Compound & Space group & Case & Functional & Remark & Result \\
\hline
low-density non-crystalline InGaZnO$_{4}$ (mass density 4.75 g/cm³) & - & Ga atom (bonded to 4 O at 1.82 to 1.87 Å) (the higher in coupling of 2 such), quenched sample no. 5, free of defects & HSE06 on r2SCAN geometries & such values missed their lab check; a learned potential made the glass & C_Q(⁷¹Ga) -5.3 MHz \\
a free-standing (001) film of 6 cation layers cut from polar orthorhombic (Pca21) Hf0.5Zr0.5O2 & - & polar axis c, Hf and Zr in alternate planes, with 2 H2O taken up on each face and 1 × (H⁺ taken off on the positive face and H⁺ added on the negative face) per 26 Å² cell & r2SCAN+rVV10 & not checked against measurements & average bond length in cation layer 1 from the positive polar surface 2.137 Å; average bond length in cation layer 2 from the positive polar surface 2.141 Å; average bond length in cation layer 3 from the positive polar surface 2.140 Å; average bond length in cation layer 4 from the positive polar surface 2.139 Å; average bond length in cation layer 5 from the positive polar surface 2.140 Å; average bond length in cation layer 6 from the positive polar surface 2.138 Å \\
InP & F-43m & 30° Shockley partial, Burgers vector 1/6⟨112⟩, line along ⟨110⟩, glide plane (111), core structure: glide set, with its core atoms paired along the line, dipole array with cores 20 Å apart & HSE06 on r2SCAN geometries & this method missed its lab check & E$_{HOMO}$ − E$_{VBM}$(bulk) over both dislocation cores, with bulk E$_{g}$ = 1.36 eV 0.55 eV; lowest unoccupied level relative to the bulk VBM (over both cores, bulk band gap 1.36 eV) 1.32 eV \\
silylation channel of the gas-phase MoO$_{2}$Cl$_{2}$ + SiH$_{4}$ reaction leading to MoO$_{2}$(SiH$_{3}$)Cl + HCl & - & - & transition-state theory with Eckart tunneling on ωB97M-V//ωB97X-D3(BJ) & not checked against measurements & log10(k$_{∞}$/cm³ molecule⁻¹ s⁻¹) at 100 °C -36.4; log10(k$_{∞}$/cm³ molecule⁻¹ s⁻¹) at 200 °C -31.4; log10(k$_{∞}$/cm³ molecule⁻¹ s⁻¹) at 300 °C -28.0; log10(k$_{∞}$/cm³ molecule⁻¹ s⁻¹) at 400 °C -25.6 \\
isolated system of one neutral scandium atom and one neutral rubidium atom & - & lowest potential curve found, separated-atom asymptote set to zero & scalar-relativistic LDA & not checked against measurements & pair interaction energy at an interatomic distance of 0.25 Å 8337.0 eV; pair interaction energy at an interatomic distance of 0.3 Å 5464.3 eV; pair interaction energy at an interatomic distance of 0.35 Å 3801.0 eV; pair interaction energy at an interatomic distance of 0.4 Å 2645.4 eV; pair interaction energy at an interatomic distance of 0.45 Å 1864.7 eV; pair interaction energy at an interatomic distance of 0.5 Å 1357.4 eV \\
a-InZnO (In:Zn = 5:1) & - & O atom (bonded to 4 In and 1 Zn at 2.04 to 2.53 Å), quenched sample no. 1, free of defects & r2SCAN & such values missed their lab check; a learned potential made the glass & ¹⁷O quadrupolar coupling constant C_Q 1.38 MHz; EFG asymmetry parameter η 0.24 \\
pristine W(110) & - & dicarbonyl(methylcyclopentadienyl)(nitrosyl)molybdenum adsorbed on a full inhibitor layer of acetic acid (bound by AcOH → C2H3O2* + ½ H2; 7.4 per nm²), slab cell with a surface area of 1.48 nm² & r2SCAN+rVV10 & not checked against measurements & molecular E$_{ads}$, negative for exothermic adsorption -0.53 eV \\
cluster of 2 W atoms on a 1L h-BN sheet & - & lowest-energy geometry found, no chemical reaction with the support & rev-vdW-DF2 & the same calculation in r2SCAN+rVV10 missed its lab check; the flat form isn't level & energy gain per atom on clustering of isolated adatoms (positive if clustering is favorable) 2.62 eV; dissociation energy for loss of one atom as an isolated adatom 5.25 eV; energy per atom relative to the bulk metal 5.76 eV; E$_{b}$/n relative to isolated gas-phase atoms (positive = bound) 2.98 eV \\
InSb-I & - & Ti$_{\mathrm{i}}$, using elemental reference phases for the atomic chemical potentials & r2SCAN+rVV10 with HSE06 band edges & an unsure finite-size correction; a lower state may be missing; not checked against measurements & defect formation energy with E$_{F}$ halfway between the VBM and CBM 0.93 eV; defect charge state q (E$_{F}$ at midgap) 2 e \\
cubic Al & Fm$\bar{3}$m, cubic & arsenic replacing aluminum at the intrinsic stacking fault on the (111) plane, bulk site taken as the zero of energy & PBEsol on rescaled r2SCAN geometries (VASP) & not checked against measurements & E$_{seg}$ (hexagonal stacking, 1.2 Å from the fault midplane) -0.090 eV; segregation energy in a cubic-stacked layer 3.5 Å from the fault centre -0.011 eV \\
gaseous Zr(OiPr)3 & - & name: triisopropoxozirconium & ωB97X-D3(BJ) & - & Hirshfeld charge on Zr 0.63 e; Hirshfeld charge on each isopropoxo ligand -0.21 e; Hirshfeld spin population on the Zr atom 0.95; Hirshfeld spin population on each isopropoxo ligand 0.02 \\
elementary step Ti(C$_{2}$H$_{5}$)I$_{3}$* + * → Ti(C$_{2}$H$_{4}$)I$_{3}$* + H* on Al$_{3}$Ti(110) with Al termination & - & - & harmonic transition-state theory on optB88-vdW//rev-vdW-DF2 & the same calculation in rev-vdW-DF2 missed its lab check on barriers; further bonds break past the saddle & log10(k$_{1}$/s⁻¹), forward step, T = 200 °C 4.7; log10(k$_{1}$/s⁻¹), forward step, T = 300 °C 6.2; log10(k$_{1}$/s⁻¹), forward step, T = 400 °C 7.3; log10(k$_{rev}$/s⁻¹) at 300 °C, per site at unit coverages 8.8 \\
Hf$_{0.5}$Zr$_{0.5}$O$_{2}$:Mg (Pca2₁, 3.12% cation-site substitution, 1.56% of O sites vacant for charge balance) & - & film orientation (001), biaxial strain -1%, one Zr$_{16}$Hf$_{15}$MgO$_{63}$ SQS, switching path: uniform, via Pbcm, oxygen through the cation planes & PBEsol & not checked against measurements & ferroelectric switching energy barrier 143.1 meV per formula unit; energy offset of the reversed-polarization state from the starting state, without dopant migration 0.5 meV per formula unit; P$_{s}$ along c (ΔP/2) 65.4 μC cm⁻² \\
reaction tmeda* → CH3N(CH3)CH2CHN(CH3)CH3* + H* on Si-terminated CoSi2(111) & - & tmeda: tetramethylethylenediamine & harmonic transition-state theory on rev-vdW-DF2 & this method missed its lab check on barriers & log10(k$_{1}$/s⁻¹), forward step, T = 200 °C 2.4; log10(k$_{1}$/s⁻¹), forward step, T = 300 °C 4.3; log10(k$_{1}$/s⁻¹), forward step, T = 400 °C 5.6; log10(k$_{rev}$/s⁻¹) at 300 °C, per site at unit coverages 4.2; log10 of the reactive sticking coefficient at 300 °C -1.4 \\
pristine Mo(110) & - & reaction Si(nBu)(OH)3 → C4H11O3Si* + H* (by O-H scission; Si(nBu)(OH)3 = butyltrihydroxysilane), slab cell with a surface area of 1.12 nm² & rev-vdW-DF2//r2SCAN+rVV10 & r2SCAN+rVV10 missed its lab check on barriers & activation barrier relative to the adsorbed state 0.44 eV; ΔE$_{TS}$ (vs. separated reactants) -1.30 eV \\
the reaction CHC* + O* → C2* + OH* on Ru(0001) & - & - & harmonic transition-state theory on optB88-vdW//rev-vdW-DF2 & the same calculation in rev-vdW-DF2 missed its lab check on barriers & log10(k$_{f}$/s⁻¹) at 200 °C, per site at unit coverages -8.1; log10(k$_{f}$/s⁻¹) at 300 °C, per site at unit coverages -4.3; log10(k$_{f}$/s⁻¹) at 400 °C, per site at unit coverages -1.6; log10(k$_{rev}$/s⁻¹) at 300 °C, per site at unit coverages 5.9 \\
isolated system of one neutral strontium atom and one neutral lanthanum atom & - & lowest potential curve found, separated-atom asymptote set to zero & scalar-relativistic ωB97M-V & not checked against measurements & pair interaction energy at an interatomic distance of 2.4 Å 1.768 eV; pair interaction energy at an interatomic distance of 2.6 Å 0.971 eV; pair interaction energy at an interatomic distance of 2.8 Å 0.425 eV; pair interaction energy at an interatomic distance of 3 Å 0.145 eV \\
1L MoS$_{2}$, adsorbed hydrogen at an areal density of 5.7 atoms/nm² & - & reaction H(g) → H(surface), A = 1.40 nm² per surface cell & HSE06//r2SCAN+rVV10 & not checked against measurements; this coverage is unstable against its neighbours, or a lower structure was missed & mean energy change of the reaction on going from zero to this coverage -0.89 eV \\
4H-SiC & - & H$_{\mathrm{i}}$–B$_{\mathrm{C}}$ center, 4H polytype, charge -1, spin 1/2, on the quasi-cubic site of C, about Cs symmetry, nucleus: Si with 3 C at 1.89 to 1.91 Å and 1 B at 1.93 Å, 2.9 Å from the atom with the most spin, mean of 2 alike & HSE06 & this charge is never the stable one; the isotropic part lacks core polarization & isotropic hyperfine interaction with the ²⁹Si nucleus -16.4 MHz; ²⁹Si anisotropic hyperfine parameter b (with A∥ = a + 2b) -4.45 MHz \\
hydrogen-covered silicon (001) 2×1 surface & - & reaction Si3H8(g) + H* → SiH3* + Si2H6(g) (exchange with a surface group; the molecule's Si atom gives one of its own H atoms to the leaving group, and takes the surface's) at a surface Ge atom next to Ge, lateral cell area of 2.36 nm² & r2SCAN+rVV10 & not checked against measurements & E$_{a}$ from the adsorbed state 1.91 eV; relative energy of the transition state (zero = separated reactants) 1.48 eV; energy barrier of the reverse surface reaction, from adsorbed products 2.07 eV; maximum uphill energy along the full pathway through desorption, from any state to any later one 1.91 eV \\
unmodified α-MoO$_{3}$(010) surface & - & ligand transfer O* + SOCl2 → O-SOCl* + Cl*, which hands Cl to a top Mo atom (originally bonded to 6 O), A = 1.29 nm² per surface cell & ωB97M-V//r2SCAN+rVV10 & not checked against measurements; the ligand ends on another atom; the slab may be too thin & reaction energy ΔE = E(product) − E(separated reactants), most favorable site found 0.69 eV \\
a-GaZnO (Ga:Zn = 1:5) & - & Zn atom (bonded to 4 O at 1.90 to 2.06 Å) (the higher in coupling of 2 such), quenched sample no. 1, free of defects & r2SCAN & such values missed their lab check; a learned potential made the glass & C_Q(⁶⁷Zn) 27.5 MHz; EFG asymmetry parameter η 0.42 \\
β-Si$_{3}$N$_{4}$(0001) (NH$_{2}$: 6.0 nm⁻², NH: 6.0 nm⁻²) & - & loss peak (mostly the N-H stretch of weakly hydrogen-bonded NH bonded to two Si) in the infrared difference spectrum (after less before, reacting groups only, field normal to the surface, 20 cm-1 line width) of the step N-H* + MoF6 → N-MoF5* + HF, A$_{cell}$ = 1.5 nm² & r2SCAN+rVV10 & such values missed their lab check in r2SCAN+rVV10; the product may have lower forms & ω$_{harm}$ 3394 cm-1 \\
amorphous porous organosilicate (SiCOH) with a 2:3 molar ratio of methyl groups to silicon (Si$_{27}$C$_{18}$O$_{45}$H$_{54}$ structural model) & - & reaction Si-O + HBr → Si-Br + H-O of one molecule with one Si-O bond, attack on Si bonded to 4 O, cleaving one typical 1.61 Å bond to O that bridges 2 Si at 143° & PBE0-D3(BJ) on r2SCAN+rVV10 geometries & barely checked against measurements; the glass is a bond-switching model; probably about 0.2 eV too low, to judge by coupled cluster on molecules; the highest of 2 saddles & relative TS energy ΔE$_{TS}$ (w.r.t. the gas-phase reactant and guest-free glass) 1.24 eV; transition-state energy above the molecule's lowest state beside the bond 1.65 eV \\
a-In–Ga–Zn–O with cation ratio In:Ga:Zn = 2:1:1 & - & Zn atom (bonded to 4 O; 3.72 Å from the defect) at interstitial H (charge -1; as a hydroxyl; nearest metals Ga at 2.4 Å, Ga at 2.7 Å, In at 2.7 Å, Ga at 2.8 Å and Ga at 3.1 Å) & LAK on r2SCAN geometries & such values missed their lab check; a learned potential made the glass; the structure isn't a minimum in HSE06; it may ionize in a larger cell; metals trap two of the electrons, and in HSE06 such forms are almost never as stable as charge +1 & C_Q(⁶⁷Zn) -14.5 MHz \\
hexagonal GaN (P63mc) with Si substituting for 2.78% of the Ga atoms (1.2×10²¹ cm⁻³) & - & periodic neutral impurities, r2SCAN lattice of the undoped host, spin-orbit coupling neglected & HSE06 on r2SCAN geometries & not checked against measurements & rms electron–impurity matrix element times supercell volume at momentum transfer 0.61 Å⁻¹, 1.21 eV from the band edge 32 eV Å³ \\
Si-I & - & V$_{\mathrm{Si}}$–B$_{\mathrm{Si}}$ center, charge 0, spin 1/2, about Cs symmetry, nucleus: Si with 4 Si at 2.36 Å, 5.89 Å from the atom with the most spin & r2SCAN on HSE06 geometries & the isotropic part lacks core polarization & isotropic hyperfine interaction with the ²⁹Si nucleus -12.8 MHz; ²⁹Si anisotropic hyperfine parameter b (with A∥ = a + 2b) -1.52 MHz \\
Cl-for-O substitution in a monoclinic HfO$_{2}$(001) stack with TaN(001) electrodes on both sides & - & interface #1, 2.2 Å from the electrode's outermost atomic layer, first shell of 2 Hf and 1 Ta, 7.5×10¹³/cm² & LAK & one site in one model; only its sign was checked against measurements & electron barrier shift (positive for an increase in effective work function) -0.28 eV \\
MnF$_{3}$⁺ formation from gas-phase MnF$_{4}$ (e⁻ + MnF$_{4}$ → MnF$_{3}$⁺ + F + 2e⁻) & - & - & r2SCAN-D4//ωB97X-D3(BJ) & not checked against measurements & thermodynamic threshold (T = 0 K) 14.23 eV \\
freestanding HfO$_{2}$ membrane with (001) faces and 6 cation layers, derived from the tetragonal P42/nmc polymorph & - & indices referred to a 3.6 × 3.6 × 5.2 Å cell, 2 O adsorbed as peroxide per 25 Å² surface cell on each side & r2SCAN on r2SCAN+rVV10 geometries & not checked against measurements; it may have no barrier to the lower form; only metastable & specific surface energy (mean of both faces, relative to the crystal and free O2 at 0 K) 2.00 J m-2; energy measured from the monoclinic (P21/c) bulk and a reservoir of free O$_{2}$ at 0 K 677.7 meV per cation; energy to add oxygen from O$_{2}$ to the adsorbate-free film as peroxide, per added atom (negative if downhill) 0.412 eV; abs(E$_{vac}$(top face) − E$_{vac}$(bottom face)) 1.54 eV \\
a-GaZnO (Ga:Zn = 5:1) & - & Ga atom (with a share of the trapped electrons; neighbours O at 1.88, 1.91 and 2.01 Å; nearest metal Ga at 2.64 Å; 1.57 Å from the defect) at an O vacancy (charge 0; the missing O was bonded to 3 Ga; nearest metals Ga at 1.6 Å, Ga at 1.6 Å, Ga at 2.3 Å, Ga at 3.3 Å and Ga at 3.7 Å) & r2SCAN & a learned potential made the glass & Δn$_{s}$ in the atomic sphere relative to the same atom without the defect 0.10 \\
TaN & P-6m2 & randomly placed C atoms on N sites, 5.9 per 100 lattice sites, or 12% of the N sites & LDA on PBEsol geometries & - & density of states at the Fermi level 0.31 states/(eV atom) \\